Calculated properties

corundum-type gallium sesquioxide, Ga-site Zr (Zr_Ga), defects of charge +1 at 1×10²⁰ cm⁻³, no scattering by free electrons or holes, mean over crystal directions
functional: PBEsol (partly with r2SCAN force constants) + T-matrix and Boltzmann transport
remark: the same calculation in r2SCAN missed its lab check on dopants that give free carriers; the defect's scattering is probably a little low
300 K lattice thermal conductivity with phonon MFPs boundary-limited to 20 nm: 5.38 W/m-K
300 K lattice thermal conductivity with phonon MFPs boundary-limited to 100 nm: 8.12 W/m-K
300 K lattice thermal conductivity with phonon MFPs boundary-limited to 1000 nm: 11.9 W/m-K

corundum (aluminum(III) oxide), Al-site Si (Si_Al), charge state +1, free-carrier scattering neglected, defect concentration 1 × 10²⁰ cm⁻³
functional: PBEsol (partly with r2SCAN force constants) + T-matrix and Boltzmann transport
remark: the same calculation in r2SCAN missed its lab check on dopants that give free carriers; the defect's scattering is probably a little low
lattice thermal conductivity perpendicular to the c axis at 300 K: 34.9 W/m-K
c-axis lattice thermal conductivity κL at 300 K: 35.7 W/m-K

4H-carborundum, C-site vanadium, 4H, C(k) site, q = +3, off-center V (vacancy-interstitial-like), no phonon-carrier scattering, n_def = 1×10²⁰ cm⁻³, orientational average
functional: PBEsol (partly with r2SCAN force constants) + T-matrix and Boltzmann transport
remark: the same calculation in r2SCAN missed its lab check on dopants that give free carriers; the defect's scattering is probably a little low; from a small supercell, whose images affect the defect strongly
300 K lattice thermal conductivity with phonon MFPs boundary-limited to 20 nm: 19.9 W/m-K
300 K lattice thermal conductivity with phonon MFPs boundary-limited to 100 nm: 35.7 W/m-K
300 K lattice thermal conductivity with phonon MFPs boundary-limited to 1000 nm: 57.6 W/m-K

cubic boron nitride, N-site H (H_N), charge state -2, H relaxed off-center, resembling an interstitial–vacancy pair, free-carrier scattering neglected
functional: PBEsol (partly with r2SCAN force constants) + T-matrix and Boltzmann transport
remark: the same calculation in r2SCAN missed its lab check on dopants that give free carriers; the defect's scattering is probably a little low; from a small supercell, whose images affect the defect strongly; rough, as a distortion around the defect is nearly unstable
300 K lattice thermal conductivity at a defect density of 1E17 cm-3: 866 W/m-K
κ_lat(300 K) at a defect concentration of 1×10¹⁸ cm⁻³: 846 W/m-K
lattice thermal conductivity κl (300 K, 1e19 defects/cm³): 706 W/m-K
lattice heat conductivity for 1 × 10²⁰ defects per cubic centimetre at 300 K: 349 W/m-K
300 K lattice thermal conductivity at a defect density of 1E21 cm-3: 113 W/m-K

IGZO in R3m, No. 160, Zn-site Sc (Sc_Zn), ordered structure, charge state +1, phonon-carrier scattering neglected, directionally averaged
functional: HSE06 (partly with r2SCAN force constants) + T-matrix and Boltzmann transport
remark: the same calculation in r2SCAN missed its lab check on dopants that give free carriers; the defect's scattering is probably a little low; the real, disordered material conducts heat much less well
300 K lattice thermal conductivity at a defect density of 1E17 cm-3: 25.4 W/m-K
κ_lat(300 K) at a defect concentration of 1×10¹⁸ cm⁻³: 25.4 W/m-K
lattice thermal conductivity κl (300 K, 1e19 defects/cm³): 25.3 W/m-K
lattice heat conductivity for 1 × 10²⁰ defects per cubic centimetre at 300 K: 24.3 W/m-K
300 K lattice thermal conductivity at a defect density of 1E21 cm-3: 19.4 W/m-K

zinc-blende indium monophosphide in F-43m, No. 216, P-site Te (Te_P), charge state +1, free-carrier scattering neglected, defect concentration 1 × 10²⁰ cm⁻³
functional: PBEsol (partly with r2SCAN force constants) + T-matrix and Boltzmann transport
remark: the same calculation in r2SCAN missed its lab check on dopants that give free carriers
LTC at 300 K with the defect modelled solely by its mass difference ΔM: 27.2 W/m-K

monoclinic HfO2 in P21/c, C on Hf's site, neutral, C relaxed off the site, like an interstitial beside a vacancy, 1e20 defects/cm³, averaged over directions
functional: HSE06 (partly with r2SCAN force constants) + T-matrix and Boltzmann transport
remark: the same calculation in r2SCAN missed its lab check; the host's anharmonic force constants fit less well than usual
300 K lattice thermal conductivity with phonon MFPs boundary-limited to 20 nm: 4.27 W/m-K
300 K lattice thermal conductivity with phonon MFPs boundary-limited to 100 nm: 6.11 W/m-K
300 K lattice thermal conductivity with phonon MFPs boundary-limited to 1000 nm: 8.28 W/m-K

zinc-blende AlP in F-43m, O on P's site, charge +1, O relaxed off the site, no free-carrier scattering, 1e20 defects/cm³
functional: HSE06 (partly with r2SCAN force constants) + T-matrix and Boltzmann transport
remark: the same calculation in r2SCAN missed its lab check on dopants that give free carriers; the defect's scattering is probably a little low
κ_lat at 300 K with the defect modeled as a pure force-constant perturbation: 49.7 W/m-K

C in Fd-3m, interstitial H, neutral, 1 unpaired electron
functional: r2SCAN + T-matrix and Boltzmann transport
remark: this method missed its lab check; leaves out scattering by the defect's spin or reorientation
300 K lattice thermal conductivity at a defect density of 1E17 cm-3: 2340 W/m-K
κ_lat(300 K) at a defect concentration of 1×10¹⁸ cm⁻³: 2300 W/m-K
lattice thermal conductivity κl (300 K, 1e19 defects/cm³): 2000 W/m-K
lattice heat conductivity for 1 × 10²⁰ defects per cubic centimetre at 300 K: 1210 W/m-K
300 K lattice thermal conductivity at a defect density of 1E21 cm-3: 551 W/m-K

w-aluminium nitride, N-site Cl (Cl_N), defects of charge +2 at 1×10²⁰ cm⁻³, no scattering by free electrons or holes, mean over crystal directions
functional: HSE06 (partly with r2SCAN force constants) + T-matrix and Boltzmann transport
remark: the same calculation in r2SCAN missed its lab check on dopants that give free carriers
LTC at 300 K with the defect modelled solely by its mass difference ΔM: 269 W/m-K

wurtzite gallium mononitride, Ga-site Ca (Ca_Ga), defects of charge -1 at 1×10²⁰ cm⁻³, no scattering by free electrons or holes, mean over crystal directions
functional: r2SCAN + T-matrix and Boltzmann transport
remark: this method missed its lab check on dopants that give free carriers; the defect's scattering is probably a little low
300 K lattice thermal conductivity with phonon MFPs boundary-limited to 20 nm: 17.9 W/m-K
300 K lattice thermal conductivity with phonon MFPs boundary-limited to 100 nm: 43.0 W/m-K
300 K lattice thermal conductivity with phonon MFPs boundary-limited to 1000 nm: 81.4 W/m-K